{"compound": "tetragonal CaY4Cu4Zn", "space_group": "P4/m", "method": "r²SCAN", "net moment [μB per atom]": 0.00}
{"compound": "rhombohedral TlLaTe2", "space_group": "R-3m", "method": "r²SCAN+rVV10", "net moment [μB per atom]": 0.00}
{"compound": "Mg31SnO32", "space_group": "Pm-3m", "method": "r²SCAN", "net moment [μB per atom]": 0.00}
{"compound": "orthorhombic Rh2TlAs2", "space_group": "Amm2", "method": "r²SCAN", "net moment [μB per atom]": 0.00}
{"compound": "monoclinic ScHf9N12", "space_group": "P2/m", "method": "r²SCAN", "net moment [μB per atom]": 0.00}
{"compound": "KMgSnSbO6", "space_group": "P-3", "method": "r²SCAN+rVV10", "net moment [μB per atom]": 0.00}
{"compound": "rhombohedral CsScSeS", "space_group": "R3m", "method": "r²SCAN+rVV10", "net moment [μB per atom]": 0.00}
{"compound": "hexagonal Fe6SnSb", "space_group": "P-6m2", "method": "r²SCAN", "net moment [μB per atom]": 2.00}
{"compound": "rhombohedral Ba2Pr2Bi3", "space_group": "R-3m", "method": "r²SCAN+rVV10", "remark": "4f moments left out; the magnetic order is undecided", "net moment [μB per atom]": 0.14}
{"compound": "CsHf2Ge2S2", "space_group": "I4/mmm", "method": "r²SCAN+rVV10", "net moment [μB per atom]": 0.00}
{"compound": "triclinic Ca13Pb2Ti15Tc2O48", "space_group": "P1", "method": "r²SCAN", "net moment [μB per atom]": 0.07}
{"compound": "LaIrGa2", "space_group": "Cmcm", "method": "r²SCAN", "net moment [μB per atom]": 0.00}